Relaxed structures from a DFT study of interstitial Pt in GaAl7N8 (Cm)

They can include metastable forms and reference structures, such as a clean host or a free molecule. Learned potentials proposed many of the starting structures, and made any amorphous part.

A periodic cell (Al28Ga4N32Pt, charge +1, atomic moments summing to 0.8 μB), relaxed in r2SCAN with forces of up to 0.44 eV/Å left:
65
Lattice="-5.0094 -6.2314 -5.3961 5.0094 -6.2314 5.3961 -5.0098 -6.2314 5.3975" pbc="T T T"
Al -5.019 -7.841 -2.686
N -4.394 -9.379 -1.816
Al -2.509 -9.379 -1.761
N -4.413 -6.273 -1.807
Al -2.517 -6.241 -1.785
N -6.969 -9.378 0.006
Ga -5.023 -9.378 0.006
N -1.903 -9.379 0.027
Al 0.001 -9.378 0.012
Al -5.038 -6.31 -0.026
N -1.977 -6.244 0.011
Ga -0.017 -6.223 0.001
Ga -0.015 -0.07 0.002
Pt -0.859 -3.145 0.635
N -4.402 -10.968 0.9
Al -7.518 -10.929 0.895
Al -2.517 -10.94 0.881
N 0.618 -10.927 0.892
N -4.403 -7.788 0.901
Al -2.517 -7.817 0.881
N 0.618 -7.829 0.891
N 0.763 -4.679 0.943
N 0.764 -1.616 0.943
Al -2.693 -4.812 0.976
N -1.858 -11.015 2.639
Al 0.005 -10.997 2.647
Al 0.005 -7.759 2.646
N -1.858 -7.742 2.638
N -1.954 -14.033 2.738
N -6.912 -10.92 2.702
Al -4.99 -10.918 2.681
Al -4.991 -7.84 2.681
N -1.954 -4.723 2.738
Al -0.01 -4.685 2.71
N -6.902 -14.045 2.783
Al -5.029 -14.034 2.779
N -4.163 -9.379 3.384
Al -2.236 -9.378 3.366
N 0.459 -9.378 3.461
Al 2.387 -9.379 3.504
N -4.427 -15.609 3.611
Al -2.533 -15.61 3.616
N -4.4 -12.455 3.576
Al -2.514 -12.48 3.616
N -4.401 -6.301 3.576
Al -2.513 -6.278 3.615
N 0.597 -6.252 3.588
Al 2.494 -6.286 3.612
Al -3.878 -9.379 5.164
N -1.908 -12.523 5.392
N -2.013 -9.378 5.351
Ga 0.126 -9.378 5.383
N 2.336 -9.379 5.357
N 3.033 -6.281 5.408
N -1.908 -6.233 5.391
Al -0.028 -6.213 5.368
Al -2.509 -14.06 6.291
Al -2.309 -11.013 6.382
N 0.429 -11.031 6.363
Al -2.309 -7.743 6.381
N 0.429 -7.724 6.362
Al 2.316 -7.713 6.372
N -1.903 -14.07 8.098
Al -0.02 -10.954 8.176
N -1.893 -10.944 8.18

A periodic cell (Al28Ga4N32Pt, charge +3, atomic moments summing to 0.9 μB), relaxed in r2SCAN with forces of up to 0.60 eV/Å left:
65
Lattice="-5.0094 -6.2314 -5.3961 5.0094 -6.2314 5.3961 -5.0098 -6.2314 5.3975" pbc="T T T"
Al -4.855 -7.608 -2.621
N -4.453 -9.363 -1.926
Al -2.498 -9.366 -1.803
Al -2.488 -6.189 -1.77
Al -2.495 -3.134 -1.8
N -4.387 -6.141 -1.733
Al -5.048 -12.455 0.015
N -6.922 -12.431 -0.017
Ga -0.039 -12.433 -0.017
N -6.991 -9.353 0.002
Ga -5.066 -9.355 0.01
N -1.94 -9.363 -0.011
Al -0.03 -9.349 0.014
Ga -0.048 -6.257 -0.028
N -1.978 -6.233 0.017
N -2.227 -3.142 0.075
Al -7.536 -10.901 0.911
N -4.409 -10.941 0.888
Al -2.522 -10.918 0.87
N 0.598 -10.87 0.917
N -4.417 -7.771 0.886
Al -2.525 -7.809 0.879
N 0.589 -7.815 0.916
Al -2.696 -4.777 0.912
N 0.608 -4.665 0.93
N 0.745 -1.465 0.937
Pt -0.745 -3.124 1.545
N -1.898 -14.093 2.63
N -1.876 -10.964 2.654
N -6.902 -10.905 2.7
Al -5.01 -10.916 2.674
Al 0.01 -10.893 2.685
Al -5.026 -7.809 2.668
N -1.884 -7.788 2.664
Al 0.002 -7.826 2.689
N -1.955 -4.734 2.725
N -6.94 -14.011 2.765
Al -5.052 -14.035 2.755
Al 0.042 -4.885 2.82
Al -2.415 -9.377 3.421
N -4.388 -12.473 3.547
N -4.327 -9.357 3.483
N -4.463 -15.597 3.609
Al -2.508 -12.467 3.579
N 0.587 -9.361 3.571
N -4.42 -6.264 3.555
Al -2.542 -6.302 3.614
Al 2.517 -6.295 3.607
Al -2.596 -15.629 3.657
N 0.624 -6.344 3.656
Al -4.116 -9.285 5.262
N -1.945 -12.502 5.373
Al -0.051 -12.487 5.414
N -2.133 -9.356 5.368
Ga -0.035 -9.372 5.385
N 3.032 -6.26 5.4
Al -2.537 -14.045 6.306
Al -2.42 -10.989 6.349
N 0.45 -10.963 6.349
N 0.436 -7.764 6.344
Al 2.296 -7.728 6.255
Al -2.35 -7.701 6.36
N -1.905 -14.054 8.092
N -1.944 -10.941 8.135
Al -0.049 -10.93 8.143

A periodic cell (Al56Ga8N64Pt, charge +4), relaxed in r2SCAN with forces of up to 0.11 eV/Å left:
129
Lattice="-10.0192 -6.2314 0.0014 10.0192 -6.2314 -0.0014 -0.0004 -6.2314 10.7936" pbc="T T T"
N -2.126 -3.115 0.097
Al -2.539 -10.881 0.898
N 0.589 -10.883 0.925
Al 2.487 -10.892 0.908
N -4.463 -7.763 0.919
Al -2.54 -7.812 0.898
N 0.59 -7.81 0.925
Al 2.487 -7.801 0.907
N 5.522 -7.734 0.927
Al 7.346 -7.698 0.851
Al -2.673 -4.763 0.853
N -4.497 -4.728 0.928
N 5.557 -4.697 0.916
Al -7.39 -7.715 0.965
N 0.619 -4.654 0.956
Al 2.631 -4.746 0.964
N 0.618 -1.576 0.954
Pt -0.702 -3.116 1.617
N 8.174 -7.844 2.637
N -1.844 -4.616 2.638
Al -4.986 -10.916 2.726
N -1.913 -10.904 2.688
Al -0.012 -10.853 2.7
N 3.097 -10.894 2.699
Al 4.971 -10.901 2.708
N -6.913 -7.764 2.741
Al -4.989 -7.779 2.726
N -1.913 -7.79 2.687
Al -0.011 -7.84 2.7
N 3.095 -7.8 2.699
Al 4.97 -7.793 2.708
N 3.11 -4.698 2.74
Al 0.162 -13.801 2.851
Al 0.158 -4.892 2.851
N 0.599 -3.116 3.476
Al -2.491 -12.419 3.616
Al 2.55 -12.404 3.64
Al -7.436 -9.347 3.607
N -4.427 -9.346 3.602
Al -2.519 -9.347 3.606
N 0.615 -9.346 3.57
Al 2.503 -9.347 3.608
N 5.585 -9.347 3.591
Al -2.495 -6.281 3.62
Al 2.55 -6.288 3.639
N 5.655 -6.257 3.553
N -4.366 -6.207 3.555
N 0.648 -12.33 3.679
Al 7.428 -9.347 3.667
N 0.647 -6.363 3.677
Ga -0.028 -15.578 5.443
Ga -4.992 -12.461 5.415
N -1.89 -12.466 5.387
N 3.082 -12.467 5.409
N -6.926 -9.346 5.396
Al -5.001 -9.346 5.413
N -1.95 -9.346 5.394
Ga 0.003 -9.346 5.409
N 3.106 -9.346 5.399
Al 5.001 -9.346 5.409
N 8.068 -9.347 5.392
Ga -4.992 -6.231 5.417
N -1.89 -6.226 5.388
N 3.082 -6.225 5.408
Al 0.007 -12.427 5.454
Al 0.008 -6.266 5.453
Al -2.5 -14.011 6.307
N 0.617 -13.988 6.304
Al 2.52 -14.022 6.309
Al -7.499 -10.902 6.31
N -4.387 -10.868 6.325
Al -2.499 -10.897 6.308
N 0.631 -10.925 6.335
Al 2.52 -10.91 6.288
N 5.642 -10.867 6.306
Al 7.519 -10.913 6.306
N -4.388 -7.823 6.326
Al -2.499 -7.796 6.309
N 0.631 -7.767 6.335
Al 2.521 -7.782 6.288
N 5.642 -7.825 6.305
N 0.616 -4.705 6.303
Al -0.005 -17.131 8.095
Al -4.978 -13.997 8.075
N -1.904 -14.016 8.092
Al -0.005 -14.024 8.096
N 3.11 -14.034 8.1
N -6.909 -10.891 8.101
Al -5.008 -10.894 8.101
N -1.881 -10.904 8.107
Al 0.008 -10.913 8.086
N 3.153 -10.941 8.067
Al 5.04 -10.927 8.074
N 8.115 -10.908 8.091
Al -5.008 -7.799 8.102
N -1.881 -7.789 8.107
Al 0.008 -7.78 8.086
N 3.154 -7.752 8.066
Al 2.627 -9.347 8.801
N 0.699 -9.347 8.876
N 5.601 -9.347 8.948
Al -2.498 -15.578 8.983
N 0.574 -15.578 8.992
Al 2.478 -15.578 8.985
N -4.419 -12.453 8.995
Al -2.524 -12.463 8.968
N 0.619 -12.458 8.96
Al 2.516 -12.475 8.973
N 5.601 -12.471 8.995
Al 7.496 -12.461 8.967
Al -7.503 -12.45 8.974
N -4.365 -9.347 8.981
Al -2.467 -9.346 8.98
N 0.619 -6.235 8.96
Al 0.923 -9.347 10.631
N -1.933 -15.578 10.791
Al -0.016 -15.578 10.785
N 3.018 -15.579 10.787
Ga 4.957 -15.578 10.783
N -6.95 -12.456 10.788
Al -5.048 -12.467 10.766
N -1.993 -12.478 10.787
Ga -0.059 -12.508 10.754
N 3.068 -12.469 10.787
Al 4.971 -12.457 10.765
N 8.026 -12.446 10.786
Ga 9.96 -12.416 10.753
N 2.876 -9.347 10.771
Ga 5.014 -9.346 10.766

A periodic cell (Al56Ga8N64Pt, charge +2), relaxed in r2SCAN with forces of up to 0.15 eV/Å left:
129
Lattice="-10.0192 -6.2314 0.0014 10.0192 -6.2314 -0.0014 -0.0004 -6.2314 10.7936" pbc="T T T"
N 3.004 -9.324 0.003
N -1.89 -6.309 0.004
N 3.076 -6.234 0.012
N 8.064 -6.223 0.003
N -1.907 -3.142 0.011
Al 0.009 -3.093 0.005
Ga 0.009 -0.027 0.002
Pt -3.371 -7.833 0.304
Al -2.489 -10.901 0.918
N 0.592 -10.878 0.942
Al 2.476 -10.886 0.93
Al -7.409 -7.76 0.913
Al 2.531 -7.779 0.934
N 5.613 -7.763 0.923
Al 7.518 -7.797 0.908
N -5.139 -7.72 0.93
N -4.414 -4.709 0.891
Al -2.519 -4.684 0.923
Al 2.492 -4.681 0.938
N 5.63 -4.72 0.901
N 0.599 -4.637 0.942
N 0.652 -1.592 0.921
N 0.536 -7.824 0.99
Al -1.336 -7.795 1.172
Al -4.984 -10.888 2.698
N -1.897 -10.875 2.702
Al 0 -10.905 2.726
N 3.132 -10.931 2.695
Al -10 -7.791 2.694
N 3.087 -7.783 2.723
Al 5.017 -7.788 2.706
N 8.125 -7.795 2.691
Al -4.993 -4.696 2.691
N -1.902 -4.699 2.7
Al -0.006 -4.672 2.73
N 3.138 -4.651 2.7
N -6.997 -7.784 2.78
Al -5.118 -7.784 2.805
N -1.638 -7.795 2.936
Al 0.261 -7.793 2.987
N -4.353 -6.254 3.541
N 5.638 -6.224 3.546
Al -2.477 -12.462 3.592
N 0.569 -12.458 3.601
Al 2.459 -12.453 3.617
Al -7.536 -9.35 3.622
N 0.721 -9.424 3.634
Al 2.598 -9.39 3.634
N 5.601 -9.357 3.581
N -4.387 -9.323 3.583
Al -2.48 -9.338 3.633
Al 7.513 -9.35 3.586
Al -2.458 -6.243 3.638
Al 2.572 -6.186 3.631
N 0.601 -3.123 3.562
N 0.686 -6.159 3.668
Ga -4.989 -12.459 5.395
N -1.902 -12.46 5.394
Al 0 -12.464 5.396
N 3.064 -12.454 5.395
N -1.94 -9.357 5.429
Ga 0.006 -9.369 5.442
N 3.141 -9.35 5.424
Al 5.039 -9.352 5.396
N 8.061 -9.351 5.386
N -6.9 -9.349 5.397
Al -4.994 -9.344 5.39
Ga 10.011 -9.345 5.392
Ga -5.004 -6.234 5.384
N -1.882 -6.223 5.431
Al 0.019 -6.209 5.443
N 3.086 -6.226 5.42
Al -2.497 -14.017 6.276
N 0.627 -13.988 6.301
Al 2.521 -14.022 6.287
N 0.625 -10.955 6.334
Al -7.502 -10.891 6.3
N -4.38 -10.862 6.299
Al -2.496 -10.914 6.307
Al 2.517 -10.905 6.304
N 5.64 -10.886 6.295
Al 7.524 -10.907 6.302
N -4.386 -7.82 6.308
Al -2.494 -7.786 6.313
N 0.625 -7.758 6.324
Al 2.521 -7.792 6.3
N 5.637 -7.821 6.308
N 0.626 -4.686 6.33
Al 5.008 -10.935 8.046
N -1.881 -14.017 8.069
Al 0.014 -14.024 8.059
N 3.131 -14.02 8.082
N -6.904 -10.895 8.085
Al -5.014 -10.877 8.051
N -1.901 -10.924 8.114
Al -0.007 -10.904 8.084
N 3.116 -10.898 8.094
N 8.121 -10.902 8.103
Al -4.992 -7.791 8.081
N -1.911 -7.791 8.11
Al -0.018 -7.79 8.094
N 3.095 -7.789 8.103
Al 4.987 -7.788 8.063
Al -0.005 -4.676 8.082
Al -2.486 -15.567 8.938
N 0.631 -15.573 8.949
Al -2.527 -12.483 8.944
N 0.658 -12.472 8.916
Al -7.556 -12.445 8.948
N -4.442 -12.437 8.944
N 5.62 -9.375 8.891
N 0.585 -6.228 8.943
Al 2.532 -15.572 8.958
Al 2.562 -12.465 8.966
N 5.595 -12.465 8.991
Al 7.507 -12.462 8.992
Al -2.495 -9.354 8.999
N 0.563 -9.354 8.989
N -4.396 -9.347 8.955
Al 2.451 -9.349 8.953
Al 0.163 -15.656 10.714
N -7.04 -12.373 10.741
Ga 0.165 -12.378 10.71
Al -5.189 -12.305 10.671
Ga 4.854 -9.546 10.656
Ga 4.992 -15.559 10.782
N -1.796 -15.531 10.777
Al 5.013 -12.49 10.787
N 2.963 -9.392 10.761

A periodic cell (Al56Ga8N64Pt), relaxed in r2SCAN with forces of up to 0.18 eV/Å left:
129
Lattice="-10.0192 -6.2314 0.0014 10.0192 -6.2314 -0.0014 -0.0004 -6.2314 10.7936" pbc="T T T"
Ga 4.993 -9.351 0.002
N -1.914 -9.35 0.014
Al -5.013 -6.224 0.011
N -1.966 -6.224 0.005
Al 5.001 -6.238 0.002
N 8.059 -6.242 0.007
N -1.907 -3.118 0.004
Al 2.482 -10.931 0.842
Al 2.469 -7.776 0.835
Al -2.527 -10.909 0.897
N 0.59 -10.884 0.892
Al -7.499 -7.793 0.888
N -4.415 -7.756 0.923
Al -2.526 -7.789 0.899
N 0.579 -7.815 0.887
N 5.618 -7.756 0.916
Al 7.511 -7.795 0.905
N -4.406 -4.704 0.936
Al -2.514 -4.671 0.907
Al 2.517 -4.678 0.886
N 5.604 -4.709 0.916
N 0.627 -4.64 0.906
N 0.63 -1.598 0.907
N 3.053 -10.94 2.614
N 3.026 -7.776 2.603
Al -5.009 -10.901 2.703
N -1.952 -10.921 2.681
Al -0.076 -10.939 2.65
Al 4.983 -10.879 2.719
Al -9.975 -7.774 2.68
N -6.915 -7.793 2.693
Al -5.009 -7.781 2.71
N -1.953 -7.772 2.684
Al -0.069 -7.765 2.652
Al 4.99 -7.774 2.686
N 8.182 -7.763 2.678
N -1.848 -4.691 2.681
Al 0.036 -4.691 2.677
N 3.103 -4.678 2.689
Al 2.26 -9.396 3.404
N 0.424 -9.355 3.451
N 5.833 -9.336 3.486
Al 7.671 -9.339 3.505
Al -2.507 -12.469 3.585
N 0.6 -12.452 3.581
Al 2.5 -12.456 3.573
Al -7.494 -9.352 3.588
N -4.422 -9.343 3.595
Al -2.503 -9.348 3.593
N -4.406 -6.207 3.57
Al -2.51 -6.221 3.586
N 0.591 -6.244 3.577
Al 2.49 -6.249 3.567
N 5.626 -6.229 3.551
N 0.605 -3.118 3.564
Pt 4.155 -9.057 4.677
Al 0.009 -12.453 5.369
N -1.869 -12.434 5.362
N 3.054 -12.448 5.388
Ga 5.021 -12.434 5.415
Al -5.002 -9.362 5.394
N -1.945 -9.357 5.388
N 2.352 -9.351 5.405
N 7.997 -9.363 5.445
Ga -9.984 -9.349 5.407
N -6.925 -9.344 5.39
Ga 0.081 -9.344 5.394
N -1.868 -6.284 5.359
Ga 5.008 -6.317 5.396
Al 0.01 -6.244 5.366
N 3.027 -6.228 5.387
Al 6.068 -9.409 5.625
N 0.597 -13.988 6.313
Al 2.518 -14.016 6.286
Al -7.51 -10.901 6.289
N -4.404 -10.9 6.303
Al -2.5 -10.897 6.29
Al 2.41 -10.933 6.314
N -4.397 -7.833 6.311
Al -2.493 -7.821 6.292
Al 2.395 -7.759 6.32
N 0.586 -4.708 6.316
Al -2.313 -13.881 6.402
Al 7.727 -11.081 6.411
N 0.521 -10.996 6.359
N 0.507 -7.693 6.366
N 5.864 -11.026 6.45
N 5.859 -7.734 6.45
Al -4.984 -14.026 8.112
Al 0.067 -14.012 8.13
N 3.11 -14.019 8.078
Al -9.952 -10.92 8.136
N -6.913 -10.912 8.08
Al -5.004 -10.919 8.084
N -1.931 -10.914 8.107
Al -0.037 -10.913 8.111
N 3.138 -10.896 8.061
Al 5.039 -10.916 8.112
Al -5.002 -7.794 8.09
N -1.934 -7.79 8.112
Al -0.04 -7.785 8.117
N 3.133 -7.801 8.065
N -1.811 -14.008 8.174
N 8.208 -10.93 8.181
Al -2.458 -15.583 9.011
N 0.627 -15.582 8.997
Al 2.521 -15.582 8.969
Al -7.478 -12.485 8.976
N -4.423 -12.463 9.016
Al -2.525 -12.458 9.012
N 5.598 -12.476 9.013
Al 7.494 -12.479 9.017
N 0.65 -12.443 8.961
Al 2.541 -12.446 8.97
N -4.408 -9.357 8.956
Al -2.518 -9.354 9.001
N 0.585 -9.35 8.983
N 5.664 -9.355 8.96
Al 2.497 -9.349 8.957
N 0.65 -6.255 8.966
Al -0.011 -15.582 10.784
N 3.041 -15.584 10.765
N -6.911 -12.478 10.769
Ga -0.014 -12.452 10.776
N 3.103 -12.456 10.764
N 3.053 -9.351 10.764
Al 0.006 -9.35 10.786
Ga 5.003 -9.348 10.786
Ga -0.008 -6.247 10.781

A periodic cell (Al56Ga8N64Pt, charge -2), relaxed in r2SCAN with forces of up to 0.33 eV/Å left:
129
Lattice="-10.0192 -6.2314 0.0014 10.0192 -6.2314 -0.0014 -0.0004 -6.2314 10.7936" pbc="T T T"
N -6.896 -6.244 0.001
Al -2.487 -10.893 0.902
N 0.613 -10.93 0.913
Al 2.507 -10.917 0.89
Al -7.542 -7.813 0.884
N -4.399 -7.771 0.942
Al -2.496 -7.799 0.899
Al 2.58 -7.838 0.927
Al 7.508 -7.762 0.908
N 5.621 -7.744 0.934
N -4.412 -4.696 0.932
Al -2.511 -4.662 0.874
N 5.648 -4.697 0.925
Al 2.628 -4.617 0.95
N 0.588 -1.578 0.887
N 0.742 -8.228 1.122
Pt 0.743 -6.215 1.177
N 0.87 -4.149 1.254
Al -4.958 -10.908 2.72
N -1.888 -10.889 2.697
Al 0.021 -10.899 2.696
N 3.097 -10.91 2.7
Al 4.998 -10.903 2.695
N -6.927 -7.793 2.693
Al -5.025 -7.793 2.697
N -1.912 -7.794 2.711
N 3.165 -7.797 2.745
Al 5.035 -7.782 2.714
N 8.126 -7.792 2.696
N -1.913 -4.66 2.698
Al 0.016 -1.578 2.677
Al -0.013 -7.84 2.794
N 3.206 -4.679 2.766
Al -0.006 -4.61 2.819
Al -2.455 -12.462 3.59
N 0.581 -12.467 3.594
Al 2.478 -12.47 3.585
Al -7.524 -9.359 3.587
N 0.62 -9.383 3.641
N 5.606 -9.353 3.598
N -4.404 -9.334 3.603
Al -2.514 -9.338 3.593
Al 2.51 -9.346 3.601
Al 7.502 -9.343 3.584
N -4.397 -6.231 3.556
Al -2.492 -6.225 3.591
Al 2.499 -6.23 3.593
N 5.68 -6.234 3.566
N 0.606 -3.064 3.675
N 0.605 -6.228 3.764
Ga -0.028 -15.565 5.444
N -1.902 -12.458 5.39
Al 0.008 -12.456 5.401
N 3.037 -12.461 5.391
Ga 4.99 -12.459 5.388
N 8.038 -9.351 5.393
N -6.921 -9.338 5.398
Al -5.025 -9.336 5.386
N -1.97 -9.331 5.391
Ga -0.015 -9.339 5.43
N 3.105 -9.346 5.404
Al 5.004 -9.348 5.389
N -1.925 -6.223 5.41
N 3.06 -6.228 5.405
Ga 4.996 -6.227 5.381
Al -0.016 -6.22 5.477
Al -2.513 -14.016 6.278
N 0.603 -13.991 6.308
Al 2.491 -14.022 6.307
Al -7.524 -10.894 6.297
N -4.416 -10.863 6.293
Al -2.528 -10.897 6.264
N 0.608 -10.918 6.301
Al 2.495 -10.898 6.309
N 5.615 -10.871 6.313
Al 7.502 -10.903 6.305
N -4.404 -7.815 6.312
Al -2.514 -7.78 6.305
Al 2.496 -7.786 6.297
N 5.62 -7.82 6.298
N 0.607 -7.747 6.34
N 0.604 -4.689 6.357
N -1.957 -10.9 8.034
Al 0.005 -17.124 8.117
N -1.919 -14.017 8.064
Al -0.007 -14.023 8.071
N 3.125 -14.028 8.088
Al 5.008 -14.014 8.091
N -6.928 -10.886 8.087
Al -5.041 -10.881 8.068
N 3.129 -10.893 8.088
Al 5.012 -10.901 8.093
N 8.124 -10.899 8.092
Al 0.002 -10.842 8.077
N -1.893 -7.777 8.09
Al 0.015 -7.754 8.104
N 3.114 -7.78 8.074
Al 4.986 -7.797 8.065
N 0.681 -12.486 8.718
N -4.507 -12.457 8.935
Al -2.642 -12.472 8.893
N -4.39 -9.342 8.933
N 0.653 -9.262 8.931
N 5.648 -9.338 8.931
Al -2.485 -15.566 8.982
N 0.585 -15.57 8.992
Al 2.495 -15.565 8.989
Al -7.485 -12.457 8.996
Al 2.515 -12.462 8.992
N 5.63 -12.458 8.971
Al 7.518 -12.458 8.981
Al -2.499 -9.344 8.984
Al 2.517 -9.33 8.975
N 0.631 -6.205 8.954
Ga -0.452 -11.821 10.19
N -2.237 -12.509 10.697
Al -0.037 -9.441 10.737
N 3.127 -9.325 10.749
Ga -4.977 -15.566 10.778
N -1.905 -15.584 10.78
Al 0 -15.632 10.791
N 3.101 -15.605 10.766
Al -4.971 -12.469 10.789
N 3.199 -12.462 10.754
Al 5.057 -12.456 10.78
N 8.052 -12.444 10.78
Ga -4.984 -9.344 10.782
N -1.99 -9.281 10.793
Ga -0.005 -6.255 10.787

A periodic cell (Al56Ga8N64Pt, charge -1, atomic moments summing to 0.6 μB), relaxed in r2SCAN with forces of up to 0.18 eV/Å left:
129
Lattice="-10.0192 -6.2314 0.0014 10.0192 -6.2314 -0.0014 -0.0004 -6.2314 10.7936" pbc="T T T"
Al 0.019 -9.352 -0.001
Ga -5.005 -9.349 0.004
N -1.895 -9.347 0.01
N 3.045 -9.348 0.005
Ga 4.994 -9.347 0.008
N -6.911 -6.234 0.001
Al -5.015 -6.233 0.006
N -1.961 -6.228 0.007
N 3.118 -6.223 0.003
Al 5.018 -6.228 0.006
N 8.051 -6.231 0.005
N -1.899 -3.113 0.001
Al 0.011 -3.097 0.015
N 3.071 -3.112 0.01
N 0.617 -7.773 0.832
Al -2.494 -10.901 0.911
N 0.612 -10.912 0.87
Al 2.499 -10.915 0.908
Al -7.504 -7.782 0.911
N -4.397 -7.755 0.923
Al -2.512 -7.793 0.899
Al 2.505 -7.778 0.905
N 5.639 -7.759 0.913
Al 7.523 -7.791 0.902
N -4.386 -4.706 0.915
Al -2.502 -4.665 0.901
Al 2.516 -4.671 0.908
N 5.636 -4.705 0.924
N 0.622 -4.615 0.906
N 0.62 -1.583 0.933
Al 0.006 -10.93 2.646
Al -0.019 -7.74 2.572
Al 0.012 -14.001 2.698
Al -4.997 -10.899 2.701
N -1.89 -10.904 2.702
N 3.173 -10.947 2.68
N -6.899 -7.779 2.703
Al -5.001 -7.783 2.704
N -1.91 -7.788 2.682
N 3.175 -7.751 2.671
Al 5.045 -7.773 2.692
N 8.131 -7.786 2.698
Al -4.971 -4.688 2.697
N -1.896 -4.654 2.692
N 3.134 -4.657 2.691
Al 0.004 -4.604 2.666
N 0.784 -9.372 3.069
Al 2.613 -9.358 3.524
N 0.617 -6.11 3.513
N 0.635 -3.076 3.549
Al -2.472 -12.457 3.6
N 0.596 -12.456 3.601
Al 2.508 -12.457 3.594
Al -2.502 -9.351 3.592
Al -7.484 -9.339 3.599
N -4.417 -9.342 3.588
N 5.62 -9.344 3.588
Al 7.514 -9.34 3.587
N -4.358 -6.235 3.565
Al -2.467 -6.228 3.596
Al 2.513 -6.217 3.576
N 5.665 -6.221 3.555
Pt 0.726 -8.321 4.774
Ga -0.001 -15.546 5.379
N -1.913 -12.478 5.411
Al 0.004 -12.503 5.401
N 3.063 -12.466 5.391
Ga 5.007 -12.454 5.393
N -2.2 -9.426 5.434
N 3.189 -9.378 5.409
Al 5.058 -9.359 5.402
N -6.898 -9.338 5.398
Al -4.986 -9.349 5.402
N 8.061 -9.349 5.388
N -1.912 -6.223 5.405
N 3.1 -6.197 5.368
Ga 5.01 -6.247 5.377
Al -0.007 -6.108 5.395
Ga -0.422 -9.616 6.15
Al -2.493 -14.034 6.312
N 0.619 -14.005 6.323
Al 2.512 -14.023 6.302
Al -2.635 -10.994 6.347
Al -7.509 -10.897 6.297
Al 2.519 -10.902 6.304
N 5.647 -10.88 6.332
Al 7.527 -10.907 6.312
N -4.423 -7.806 6.333
Al -2.537 -7.778 6.32
N 5.641 -7.824 6.328
Al 2.598 -7.745 6.332
N 0.617 -4.611 6.312
N 0.664 -11.15 6.441
N -4.478 -10.905 6.354
N 0.786 -7.34 6.568
Al -4.98 -14.035 8.116
N -1.892 -14.025 8.105
Al 0.014 -14.026 8.102
N 3.103 -14.029 8.103
Al 5.001 -14.021 8.108
N -6.94 -10.914 8.11
Al -5.051 -10.921 8.128
N -1.931 -10.941 8.124
N 3.126 -10.902 8.108
Al 5.018 -10.903 8.102
N 8.133 -10.917 8.101
N -1.946 -7.779 8.126
Al -0.026 -7.813 8.127
N 3.167 -7.806 8.133
Al 0.02 -4.695 8.096
Al 0.007 -10.941 8.188
Al -2.465 -15.591 9.001
N 0.587 -15.588 8.991
Al 2.482 -15.584 8.996
Al -7.524 -12.487 8.996
N -4.418 -12.472 9.008
Al -2.525 -12.486 9.013
N 0.635 -12.488 8.986
Al 2.527 -12.463 8.999
N 5.594 -12.46 9.001
Al 7.496 -12.456 9.002
N -4.409 -9.358 8.963
Al -2.513 -9.355 8.999
N 5.662 -9.359 8.966
Al 2.517 -9.349 9.003
N 0.607 -6.242 8.995
N 0.625 -9.359 9.051
Ga -0.007 -12.432 10.783
Ga -0.015 -6.243 10.786
